Simulation summary

HISS run on CaPdPtGe2 [I-4m2], neutral Ge vacancy, 25-atom cell finished: density of states within about 0.4 eV of the Fermi level = 0.318 states/eV per atom
PET-OMat-S (machine-learned potential) run on La2Co3CuAs4 (lanthanum cobalt copper arsenide) [P-4m2] finished: bulk modulus = 112 GPa
PBEsol run on Rb2ZnGe (rubidium zinc germanide) [Cmcm], (010) slab, 19.6 Å thick film finished: computed band gap = 0.00 eV
PBEsol run on filled skutterudite EuFe4P12, Co_Fe defect, 1 in every 8 substituted finished: density of states within about 0.4 eV of the Fermi level = 0.602 states/eV per atom, spin polarisation near the Fermi level = 44.16 %, net spin moment of the cell = 11.87 μB, largest spin moment on one atom = 6.524 μB
r2SCAN+D3(BJ) run on ZrSe2 [P63mc], sheet, 4 layers finished: hole mass (harmonic mean over directions) = 0.205 m_e
PBEsol run on intermetallic YPt2Cu [P4/mmm], neutral Y_Cu defect, supercell of 32 atoms (remark: doubtful) finished: density of states within about 0.4 eV of the Fermi level = 0.261 states/eV per atom
HSEsol run on In2Ga2BAs5 [Cm] finished: computed band gap = 0.76 eV
r2SCAN run on Hf2CN [P4/nmm], (110) slab, 4.6 Å thick film finished: work function = 2.55 eV
PBEsol run on intermetallic NiAg2Zn5 [I4/mmm], neutral V_Zn defect (13-fold site), supercell of 32 atoms finished: density of states within about 0.4 eV of the Fermi level = 0.274 states/eV per atom
r2SCAN+rVV10 run on NaCrSe2 (sodium chromium selenide) [P-3m1], Ni_Cr defect, 1 in every 9 substituted finished: substitution energy = 2.07 eV
r2SCAN run on Sc4GeTe4 [C2/m] finished: computed band gap = 0.00 eV
DD-r2SCANH run on Cs2SrMnBr6 [P-3m1], neutral Sr interstitial, 30-atom cell (remark: doubtful) finished: computed widest gap near the Fermi level = 3.330 eV